Simulation summary

Within GGA-PBEsol, a neutral missing Al atom (VAl) (site 5 of 5) in Al10MoW in P312 (supercell of 36 atoms) is found to have a DOS within ~0.4 eV of EF of 0.285 states/eV per atom.